Calculated properties

interface between crystalline NbTiC2 and ZrO2 by r²SCAN (remark: a learned potential made the glass; this method failed its lab check) => effective work function 4.015 eV
interface between NiRu and HfO2 by r²SCAN (remark: a learned potential made the glass; this method failed a lab check: effective work function on HfO₂) => effective work function 4.376 eV